When In4AlAs5 [I-4] is calculated with r²SCAN (remark: without LO-TO splitting), the highest Γ-point phonon frequency is 334 cm^-1.

We ran r²SCAN on Hf$_2$GaZn$_3$ [No. 166] and found that its electrical resistivity at 300 K is 27.3 μΩ cm.